Computed values

According to HSE06, C on O's site next to Lu on Hf's site in monoclinic HfO2 (P21/c) (charge +2, spin 1/2, on the O site with 3 Hf at a mean 2.08 Å, about C1 symmetry, nucleus: Hf with 7 O at 2.08 to 2.20 Å, 2.91 Å from the atom with the most spin) (remark: the isotropic part lacks core polarization) has an A_iso(¹⁷⁷Hf) of 19.6 MHz and a ¹⁷⁷Hf anisotropic hyperfine parameter b (A∥ = a + 2b) of 2.09 MHz.